* 2H-aluminum nitride, Ru_Al center, charge +2, spin 1/2, about Cs symmetry, nucleus: N with 3 Al at 1.95 to 1.96 Å and 1 Ru at 1.96 Å, 1.96 Å from the atom with the most spin: DD-PBE0 on HSE06 geometries a_iso(¹⁴N) -0.01 MHz, ¹⁴N anisotropic hyperfine constant b (A∥ = a + 2b) 4.01 MHz, e²Qq/h (¹⁴N) 2.62 MHz, integrated spin magnetization in the atom's Voronoi volume 0.053 electrons